First-principles data

amorphous SiO2 with 4.1 OH per nm², carrying the product of O-H* + Mo(cht)(CO)3 → O-Mo(CO)3(cht·H)*, H2 adsorbed, 1.45 nm² cell | HSE06-D3(BJ)//r²SCAN+rVV10 (remark: not checked against measurements; one patch of a glass that a learned potential made; the slab has a lower form) | ΔE_ads for the molecularly adsorbed state (negative = stable): -0.17 eV
Si–N bond cleavage in the silicon nitride cluster model Si(NH2)3-N(SiH3)2 by HF with H3PO4 in aqueous solution, 3 more waters included explicitly, 1 mol dm⁻³ etchant with its components already associated, proceeds associatively | ωB97M-V/C-PCM//B3LYP-D4 (remark: this method missed its lab check) | TS4 Gibbs energy ΔG referenced to the separate reactants at 25 °C (transfer of hydrogen): -57.0 kJ/mol | ΔG(INT4) vs. separated reactants (adduct, 25 °C): -58.7 kJ/mol | relative free energy ΔG of the Si–N bond-breaking transition state TS5 at 25 °C (separated reactants taken as zero): -45.7 kJ/mol | relative Gibbs energy of the post-reaction complex (25 °C, separated reactants as zero): -119.7 kJ/mol
HfZrO4 (HZO) (Pc, no. 7), S interstitial migration, an ordered alloy, path: the lowest for long-range travel along one line, charge +2 | HSE06 (remark: a rival form or path lies close; not checked against measurements) | lowest eigenvalue of the saddle-point elastic dipole tensor relative to the orientation-averaged ground state (positive for lattice expansion): -2.1 eV | middle eigenvalue of ΔP = P_saddle − ⟨P_ground state⟩, with ⟨ ⟩ the average over orientations (positive for lattice expansion): 10.0 eV | largest principal value of the saddle-point elastic dipole tensor relative to the orientationally averaged ground-state dipole tensor (positive for lattice expansion): 22.4 eV
β-Si3N4(0001) with 6.0 F and 6.0 NH per nm², etch step (*N)2(*NH)SiF + HF(g) + H2O(g) → (*N)2SiF2···*NH2 + H2O(g) (HF adding across the Si-N back bond (to *NH), with H2O as the proton's relay), 1.50 nm² cell | rev-vdW-DF2//r²SCAN+rVV10 (remark: not checked against measurements) | co-adsorption energy of the two reactant molecules (negative if bound): -0.93 eV | ΔE (separated reactants → separated products): 0.23 eV | energy of the adsorbed products relative to the separated reactants: -0.03 eV | desorption energy of the gas-phase product: 0.26 eV
clean m-ZrO2(-111), etch step CCl4(g) → CCl3 (near the surface, with no covalent bond to it) + Cl (on 1 Zr), where the CCl3 is held as a cation (CCl4 breaking its C-Cl bond), surface unit cell of 1.33 nm² | r²SCAN+rVV10 | ZPE(TS) − ZPE(adsorbed state): -0.01 eV | ZPE correction to ETS (referenced to separated reactants): 0.01 eV | zero-point energy correction to the pre-reaction adsorption energy: 0.02 eV | ΔZPE of reaction (separated reactants → product): 0.02 eV
ligand-elimination step Ru(C2H5)* + H* → Ru* + C2H6* on Ru(10-11) | r²SCAN+rVV10//rev-vdW-DF2 (remark: the same calculation in rev-vdW-DF2 missed its lab check; the saddle is only one stage's, and another may be higher; DFT didn't follow the whole path) | activation barrier with respect to the separately adsorbed reactants: 1.09 eV
α-aluminum oxide (R-3c, no. 167), H–C defect pair (H_{i}–C_{O}), charge 0, spin 1/2, about C1 symmetry, nucleus: O with 4 Al at 1.84 to 2.04 Å, 2.59 Å from the atom with the most spin | r²SCAN on HSE06 geometries | nuclear quadrupole coupling constant of ¹⁷O: 2.05 MHz | integrated spin magnetization in the atom's Voronoi volume: 0.043 electrons
wurtzite GaN with La on 16.7% of the cation sites, (0001) film at +3% biaxial strain, one quasi-random Ga40La8N48 cell, single domain | LDA (remark: not checked against measurements) | e33 piezoelectric coefficient: 1.39 C m⁻² | e31 piezoelectric coefficient: -0.35 C m⁻² | e15 piezoelectric coefficient: -0.30 C m⁻² | effective e31 of a clamped film: -0.84 C m⁻²
gas-phase reaction WBr2 → WBr + Br | PBE0-D3(BJ) (remark: a ground state's spin is unsure) | bond dissociation enthalpy, ΔH_298: 372.9 kJ/mol | ΔS(298 K, 1 bar) for the reaction: 113 J/(mol K)
amorphous In-Ga-Zn oxide (In:Ga:Zn = 2:1:1), O vacancy (charge +1; the missing O was bonded to 2 In and 1 Ga; nearest metals Ga at 1.8 Å, In at 2.1 Å, In at 2.4 Å, In at 2.8 Å and Ga at 3.4 Å) | HSE06 on r²SCAN geometries (remark: not checked against measurements; a learned potential made the glass; this form is never the stable one in HSE06) | overall ESR hyperfine broadening from In, Ga and H nuclei (standard deviation σ): 217.8 mT | overall ESR hyperfine broadening from In, Ga and H nuclei (standard deviation σ, single dominant nucleus excluded): 19.1 mT | unpaired-spin participation ratio relative to the cell size (about 170 atoms): 0.050
gas-phase reaction [BMe2(SH)]2 → 2 BMe2(SH) | CCSD(T)//PBE0-D3(BJ) (remark: not checked against measurements) | reaction enthalpy for dissociation at 298 K: 20.5 kJ/mol
monoclinic HfO2(010) film with W(110) top and bottom electrodes and 5.6 × 10¹⁴ cm⁻² of extra oxygen, W atom (bonded to 1 Cl at 2.58 Å and 10 W at 2.59 to 3.21 Å; bonded to the added Cl; in the electrode's outer plane) at Cl on O's site (2.1 Å into the monoclinic HfO2(010) from the electrode's outer plane) in a stack | LAK ΔSCF on r²SCAN geometries (remark: atoms' shifts narrowly missed their lab check; one small model of the interface; includes a wider rearrangement of the stack; atoms move off their sites) | change in the same atom's W 4f binding energy on introducing the defect: -0.48 eV
reaction Ti(CH3CH(CH3)OH)(CH3CH(CH3)O)3(NH2)* → Ti(CH3CH(CH3)O)3(NH2)* + CH3CH(CH3)OH* on N/Ti-terminated TiN(100) | harmonic transition-state theory on rev-vdW-DF2 (remark: this method missed its lab check on barriers) | log10(kf/s⁻¹) at 200 °C: 6.8 | log10(kf/s⁻¹) at 300 °C: 8.0 | log10(kf/s⁻¹) at 400 °C: 8.9 | log₁₀(k_−1/s⁻¹), reverse step, per site with θ = 1 for each reacting adsorbate, T = 300 °C: 4.5
rutile SnO2 (P42/mnm), vacancy of Sn, charge -3, spin 1/2, about C1 symmetry, nucleus: Sn with 6 O at 2.06 to 2.07 Å, 3.56 Å from the atom with the most spin | DD-PBE0 on HSE06 geometries | integrated spin magnetization in the atom's Voronoi volume: -0.001 electrons
SiH2I2 adsorbed on Si-terminated CoSi2(111) precovered with 4.0 (Cp) per nm², 1.49 nm² surface supercell | rev-vdW-DF2 (remark: this method missed its lab check on clean surfaces) | adsorption energy E_ads (negative = bound): -0.55 eV
cubic boron arsenide (F-43m, no. 216), B-site Y, neutral, off-site Y, vacancy–interstitial-like, defect concentration 1×10²⁰ cm⁻³ | PBEsol (partly with r²SCAN force constants) + T-matrix and Boltzmann transport (remark: the same calculation in r2SCAN missed its lab check; from a small supercell, whose images affect the defect strongly) | mode-averaged phonon scattering rate at 1.5 THz due solely to defect-induced mass disorder: 0.33 ns⁻¹ | mode-averaged phonon scattering rate at 2 THz due solely to defect-induced mass disorder: 1.3 ns⁻¹ | mode-averaged phonon scattering rate at 3 THz due solely to defect-induced mass disorder: 15 ns⁻¹ | mode-averaged phonon scattering rate at 4 THz due solely to defect-induced mass disorder: 73 ns⁻¹ | mode-averaged phonon scattering rate at 6 THz due solely to defect-induced mass disorder: 24 ns⁻¹ | mode-averaged phonon scattering rate at 8 THz due solely to defect-induced mass disorder: 21 ns⁻¹
unpassivated, adsorbate-free p(2x2) Si0.5Ge0.5(100) with buckled surface dimers, reaction SiHCl3 → SiHCl2* + Cl*, 1.22 nm² surface unit cell | rev-vdW-DF2//r²SCAN+rVV10 (remark: r2SCAN+rVV10 missed its lab check on barriers; a lower path may exist; one random arrangement of the alloy) | energy barrier with respect to the adsorbed state: 0.35 eV | TS energy relative to separated reactants: -0.05 eV
zincite (zinc oxide), vacancy–Mg defect pair (Vac_{Zn}–Mg_{Zn}), charge -1, spin 1/2, about Cs symmetry, nucleus: Zn with 4 O at 1.96 to 1.99 Å, 3.56 Å from the atom with the most spin, mean of 2 alike | HSE06 (remark: the isotropic part lacks core polarization) | isotropic part of the zinc-67 hyperfine coupling: -0.97 MHz | axial component (A∥ − A_iso)/2 of the ⁶⁷Zn hyperfine tensor: 0.08 MHz
AlCl3F/RuAl(100) (Al-terminated) | rev-vdW-DF2 (remark: this method missed its lab check) | E_form using solid Al and HCl, HF and H2 gases as references: -7.96 eV
interstitial fluorine in amorphous indium gallium oxide (In:Ga = 1:1), Fermi energy at EC, chemical potential set by ½F2 | HISS (remark: a learned potential made the glass; not checked against measurements) | formation energy standard deviation among defect sites, charge -1: 0.20 eV
reaction Ni(cyclo[CCHCHCHCH])(Cp)* → Ni(Cp)* + cyclo[CCHCHCHCH]* on Si-terminated NiSi2(111) | rev-vdW-DF2 (remark: this method missed its lab check) | ETS − EIS, with the adsorbed reactant as initial state: 0.23 eV
bare AlN(10-10), C atom (bonded to H, O and 2 C) of intact adsorbed iPrOH, coverage 1.08 per nm² | r²SCAN on r²SCAN+rVV10 geometries (remark: at best metastable, as a reacted form is lower) | Bader effective charge of carbon in the ground state: 0.37 e | Q_Bader of C (final state, incl. core-hole charge): -0.62 e | screening electrons gained by the adsorbate with the core hole (Bader count, which overstates charge transfer): 0.20
amorphous InGaZnO4, O atom (of a hydroxyl; neighbours Ga at 1.88 Å (which has 4 O), Zn at 2.10 Å (5 O), Zn at 2.23 Å (5 O); H at 0.973 Å; 0.97 Å from the defect) at interstitial H (charge +1; as a hydroxyl; nearest metals Ga at 2.4 Å, Zn at 2.5 Å, Zn at 2.7 Å, Zn at 2.8 Å and Ga at 2.9 Å) | r2SCAN (remark: such values missed their lab check; a learned potential made the glass; includes a lasting rearrangement of the glass) | C_Q(¹⁷O): -6.13 MHz | quadrupolar asymmetry parameter ηQ: 0.83
the gas-phase dissociative ionization e⁻ + TeOCl2 → TeOCl + Cl⁺ + 2 e⁻ | r²SCAN-D4//ωB97X-D3(BJ) (remark: not checked against measurements) | reaction threshold energy from thermochemistry at 0 K: 15.69 eV
the gas-phase dissociative electron attachment e⁻ + CFI2 → CI2 + F⁻ | ωB97M-V//ωB97X-D3(BJ) (remark: not checked against measurements) | reaction threshold energy from thermochemistry at 0 K: 1.04 eV
HF-induced Si–O bond scission in Si(CH3)2(OH)–OH (low-k OSG cluster model) in water, 3 additional explicit waters, etchant concentration 1 mol/L, direct mechanism with no adduct formation, alternative to the lowest-energy path located | r²SCAN-D4/SMD//B3LYP-D4 (remark: this method missed its lab check) | Gibbs free energy barrier at 25 °C (largest rise from the reactants or any preceding minimum): 90.7 kJ/mol
gaseous WCl2(OH)⁻, anion of: dichloro(hydroxo)tungsten | ωB97M-V//ωB97X-D3(BJ) (remark: a ground state's spin is unsure) | spin degeneracy of the electronic ground state: 3
WSi2 (tungsten disilicide) (I4/mmm, no. 139), self-supporting film (orientation (110), thickness 0.68 nm), slab of 3 atomic layers, ordered H adlayer (5.6 atoms/nm²) on the top surface | PBEsol + non-self-consistent spin-orbit coupling on rescaled r²SCAN geometries | Fermi-level DOS normalized per conductor atom: 0.728 states/(eV atom)
AlEt3 adsorbed on Si(100)-(2×1), with one Cl on each dimer atom, molecular adsorbate, areal density 0.85 nm⁻² | r²SCAN+rVV10 (remark: at best metastable, as a reacted form is lower in r2SCAN+rVV10) | d_min(Al_ads-Cl_surf): 2.91 angstrom | maximum adsorption-induced Al–C bond length change: 0.010 angstrom
aqueous conversion of [Co(OH)2(H2O)4]⁺ (octahedral, singlet) to [Co(OH)2(H2O)3]⁺ (trigonal bipyramidal, quintet), balancing H2O in the liquid state | r²SCAN-D4/SMD//B3LYP-D4 with no outer waters (remark: not checked against measurements) | standard free energy change ΔG° at 25 °C: -2.0 kJ/mol
dissociative electron attachment to gas-phase SnH(NH2) yielding Sn(NH2)⁻ + H | PBE0-D3(BJ)//ωB97X-D3(BJ) (remark: not checked against measurements) | reaction threshold energy from thermochemistry at 0 K: 1.98 eV
reaction GeCl(NH2)2⁺(g) → Ge(NH2)2⁺(g) + Cl(g) | ωB97M-V//ωB97X-D3(BJ) (remark: not checked against measurements) | D(0 K): 3.84 eV